Calculated properties

formula  symmetry  system  theory  result  measured
CrPd₃O₆  Cmmm, #65  -  r2SCAN  orbital-resolved DOS at EF for Pd 4d (eV⁻¹ per Pd atom) 0.11; orbital-resolved DOS at EF for Cr 3d (eV⁻¹ per Cr atom) 0.083; orbital-resolved DOS at EF for O 2p (eV⁻¹ per O atom) 0.046  -
Ag4MgF6  P4/mnc  -  r2SCAN shifted to the HSE06 gap  long-wavelength refractive index 1.73; ε_inf 2.98; RI at 589 nm 1.76; zero-frequency electronic birefringence Δn(0) 0.028; birefringence at a wavelength of 589 nm 0.030; photon energy at which the direct absorption coefficient reaches 1 μm⁻¹ 3.69 eV  -
BaIrGa3  Imma  -  r2SCAN  N(EF) including spin-orbit coupling 0.26 per eV per atom  -
B  Pnnm, #58  -  GW (G₀W₀@r2SCAN)  calculated energy gap 2.2 eV  band gap 2.1 eV (γ (orthorhombic))
Cu3MnTe2S2  Cmm2  -  r2SCAN  average partial charge on copper by Bader partitioning 0.40 e; average partial charge on manganese by Bader partitioning 0.94 e; average partial charge on tellurium by Bader partitioning -0.30 e; average partial charge on sulfur by Bader partitioning -0.77 e  -
Y6AuTe2  Pnma  -  r2SCAN+rVV10  E_f -1.0 eV atom⁻¹  -
C₈H₁₆N₆S₂  C2/c, #15  -  r2SCAN+rVV10  electron effective mass for density of states calculations 4.0 m_e; effective density of states in the conduction band at room temperature 2e+20 cm⁻³; E_CB2 − E_CB1 0.32 eV; effective mass of a hole (m*h) 3.3 m_e; effective hole mass for density of states calculations 3.0 m_e; effective density of states in the valence band at room temperature 1.3e+20 cm⁻³  -
Sc3Ge2  R-3  -  r2SCAN  reflectivity at 450 nm 42 %; reflectivity at 550 nm 46 %; reflectivity at 633 nm 49 %; reflectivity at 650 nm 49 %  -
PtAu2Al6  Immm  -  r2SCAN  bulk modulus K 124 GPa  -
BiMnB₂O₆  P-1, #2  -  r2SCAN+U  mean atomic volume 11 Å3/atom  -
Sn₂CaSb₂  R-3m, #166  -  r2SCAN+rVV10  optical absorption per unit volume of a small spherical particle in water between 400 and 700 nm 6.1 μm²/μm³; optical absorption per unit volume of a small spherical particle in water between 700 and 1350 nm 2.1 μm²/μm³  -
Rh₂VTa  P4/mmm, #123  -  r2SCAN  density of states at the Fermi level 0.53 per eV per atom  -
ULi₂GeTe₄  P2/m, #10  -  r2SCAN+rVV10  hole mass along the b-axis 0.30 m_e; hole eff. mass (4° from [101]) 2.6 m_e; hole eff. mass (7° from [10−1]) 14 m_e  -
Ba₂PCl  R-3m, #166  -  r2SCAN+rVV10 shifted to the HSE06 gap  refractive index at 589 nm (E ⊥ c) 2.67; refractive index at 589 nm for light polarized along c 2.65  -
ThSiSe  I4/mmm  -  r2SCAN  reflectivity at 450 nm 40 %; reflectivity at 550 nm 35 %; reflectivity at 633 nm 31 %; reflectivity at 650 nm 31 %  -
Mn₃Cs₂I₈  C2/m, #12  -  r2SCAN+U+rVV10  distance between the nearest manganese and iodine atoms 2.88 Å; distance between the nearest cesium and iodine atoms 3.73 Å  -
Fe₃CuCs₂F₁₂  P-1, #2  -  r2SCAN+U  electron effective mass 11.00 m_e  -
In₃RhMgCa  Pmma, #51  -  r2SCAN  bulk resistivity times mean free path along the axis where the product is largest 29.5 ×10⁻¹⁶ Ω m²  -
TiV3W2  P-3m1  -  r2SCAN  optical absorption per unit volume of a small spherical particle in water between 400 and 700 nm 9.4 μm²/μm³; optical absorption per unit volume of a small spherical particle in water between 700 and 1350 nm 2.8 μm²/μm³  -
RuCoScP₂  I-4m2, #119  -  r2SCAN  imaginary part of the interband dielectric function at 0.5 eV 29; imaginary part of the interband dielectric function at 0.75 eV 31; imaginary part of the interband dielectric function at 1 eV 37; imaginary part of the interband dielectric function at 1.25 eV 29; imaginary part of the interband dielectric function at 1.5 eV 23; imaginary part of the interband dielectric function at 2 eV 16  -
Ga₂CuRu  Cmme, #67  -  r2SCAN  average interband ε₂ between 800 and 2500 nm 26  -
Sn₂RuLa  Cmcm, #63  119Sn Mössbauer spectroscopy  r2SCAN  mean isomer shift δ with respect to CaSnO₃ or SnO₂ 1.79 mm/s  -
La₆Sb₄O₁₂Te₃  Fd-3m, #227  -  HSE06  calculated energy gap 1.1 eV  -
Pd₆HoNaO₈  Pm-3, #200  -  r2SCAN  E_f -1.3 eV atom⁻¹  -
C₁₂H₁₂FNO₃  P-1, #2  -  r2SCAN+rVV10  bulk modulus K 13 GPa  -
NiNp  Fd-3m, #227  -  r2SCAN  E_f -0.3 eV atom⁻¹  -
ScBa₂GeS₅  Cmc2₁, #36  -  r2SCAN+rVV10  mean atomic volume 25 Å3/atom  -
GdLiSe₂  R-3m, #166  -  r2SCAN shifted to the HSE06 gap  refractive index at 589 nm (E ⊥ c) 2.76; refractive index at 589 nm for light polarized along c 2.61  -
Au₃CuY₃  Imm2, #44  -  r2SCAN  bare conduction-electron plasma energy Ep 3.77 eV; unscreened plasma energy (minimum over polarisation directions) 3.30 eV; ħω of the lowest plasmon 12.42 eV; −Re(ε)/Im(ε) at a wavelength of 633 nm 0.77; opaque-surface solar absorptance α_sol 35 %; fraction of daylight transmitted by a 10-nm-thick film 38 %  -
CdPb₆TeO₁₀  C222₁, #20  -  r2SCAN  average partial charge on lead by Bader partitioning 1.30 e; average partial charge on cadmium by Bader partitioning 1.29 e; average partial charge on tellurium by Bader partitioning 3.34 e; average partial charge on oxygen by Bader partitioning -1.24 e  -
Ga₇AuSr₂  P-4m2, #115  -  r2SCAN  plasma frequency 4.67 eV; square root of the mean-square Fermi velocity 7.75 ×10⁵ m/s; figure of merit ρ0λ 18.6 ×10⁻¹⁶ Ω m²; minimum plasma frequency 3.18 eV; maximum plasma frequency 5.26 eV; ρ × λ (best axis) 15.2 ×10⁻¹⁶ Ω m²  -
Mn₂CrV  P4/mmm, #123  -  r2SCAN  optical absorption per unit volume of a small spherical particle in water between 400 and 700 nm 12 μm²/μm³; optical absorption per unit volume of a small spherical particle in water between 700 and 1350 nm 7.0 μm²/μm³  -